First-principles data

MEAM (force field) predicts that the (110) surface of L10 FePt (space group P4/mmm) (9.5 Å film) has a surface energy per unit area of 2.8 J/m^2.

DFT-PBE gives a neutral missing oxygen atom (VO) (next to 1 Sn and 3 Zn) in a sheet of Sn2ZnO3 (supercell of 36 atoms) a vertical height h between the lowest and highest atoms of 3.918 Å, an average nearest-neighbor outward relaxation at the defect site of -0.047 Å and a largest host-atom relaxation distance of 1.097 Å.

DFT (r2SCAN) predicts that a neutral O vacancy (next to 3 Mg and 1 Zn) in MgZnO2 (space group R3m) (28-atom cell, from the pure elements) has a ΔEf of 5.8 eV.

DFT (r2SCAN) gives a (010) slab of Sc2TiSiO7 (space group Cm) (thickness t = 8.7 Å) an ionization energy of 6.6 eV.

DFT (LDA) gives L12 Mg3Sn (remark: doubtful: it includes the strain energy of another functional's geometry) an enthalpy of formation of -0.2 eV atom⁻¹.

TPSS predicts that a neutral missing tin atom (VSn) (next to 3 C) in Sn3Si5C4Ge4 (space group P3m1) (48-atom host supercell, chemical potentials taken from the elemental phases) (remark: doubtful: it includes the strain energy of another functional's geometry) has a ΔEf of 0.8 eV.

SevenNet-l3i5 (machine-learned potential) gives W3Si2Ge4 (space group Fmm2) an average volume per atom of 15 Å^3/atom.

DFT-PBE predicts that the (100) surface of CoWP (space group Pnma) (8.7 Å film) has an electronic DOS in a window of about ±0.2 eV centered on the Fermi energy of 0.815 states/eV per atom.

WC gives the (100) surface of FeCoB2 (space group Pmn21) (4.5 Å film) a calculated band gap Eg of 0.0 eV.

PET-OMat-S (machine-learned potential) gives Mo6CoIr (space group Pm-3) an enthalpy of formation of 0.0 eV atom⁻¹.

DFT-PBEsol predicts that the (10-10) surface of L11 NiCu (space group R-3m) (3.5 Å film) has a calculated band gap Eg of 0.0 eV.

WC gives a (100) slab of PtNiGe2 (space group Pmn2_1) (thickness t = 3.6 Å) (remark: doubtful: it includes the strain energy of another functional's geometry) a surface energy per unit area of 1.3 J/m^2.

DFT-PBEsol predicts that fluorine incorporated on the oxygen sublattice (FO) (next to 2 Ti) in macedonite (lead titanium oxide) (site fraction 1/18) (remark: doubtful) has a net μ_spin per cell of 0.333 μB and a largest local spin magnetic moment μ_spin of 0.069 μB.

r²SCAN+rVV10 gives a neutral lithium interstitial (Li_i) in Ba4Ti2PtO10 (space group Cmce) (34-atom host supercell, chemical potentials taken from the elemental phases) (remark: doubtful: it includes the strain energy of another functional's geometry) a ΔEf of -0.1 eV.

PET-MAD-S 1.6 (machine-learned potential) gives In3Ga3SbAs5 (space group Cm) a K0 of 55 GPa.

PET-OMat-S (machine-learned potential) gives a neutral hydrogen interstitial (H_i) in MgCdZnS3 (space group P3m1) (24-atom host supercell, chemical potentials taken from the elemental phases) a ΔEf of 1.6 eV.

DFT-PBE predicts that chlorine incorporated on the nitrogen sublattice (ClN) in Ti3CN2 (space group P-3m1) (site fraction 1/8) has an electronic DOS in a window of about ±0.4 eV centered on the Fermi energy of 0.387 states/eV per atom.

DFT-PBE gives a neutral missing magnesium atom (VMg) in magnesium tin nitride (space group P3m1) (-2% biaxial strain in the (0001) plane, 36-atom supercell) a net μ_spin per cell of 2.074 μB and a largest local spin magnetic moment μ_spin of 0.378 μB.

DFT-PBEsol gives a (100) slab of titanium orthosilicate (space group Cmmm) (thickness t = 12.5 Å) a calculated lowest direct bandgap of 1.267 eV.

DFT-PBE gives a (100) slab of tetragonal magnesium dihydride (thickness t = 13.5 Å) a calculated band gap Eg of 3.4 eV.

DFT-PBE predicts that WMoO6 (space group Pm) has a calculated lowest direct bandgap of 2.271 eV.

DFT-PBE predicts that SiSn (space group Cm) (remark: doubtful) has an electronic DOS in a window of about ±0.2 eV centered on the Fermi energy of 0.066 states/eV per atom.

r²SCAN+rVV10 predicts that a (010) slab of Fe3Co2Ni (space group Cmmm) (thickness t = 5.8 Å) has a work function φ of 4.9 eV.

PET-MAD-S 1.6+D3(BJ) (machine-learned potential) predicts that an atomically thin sheet of diphosphorus trisulfide (space group P-1) (thickness 1 layer) has an enthalpy of formation of -0.2 eV atom⁻¹.